First-principles data

According to r2SCAN, In$_3$GaAlN$_5$ (R3m, #160) (-3% biaxial strain in the (10-10) plane) has a calculated smallest direct gap of 0.591 eV.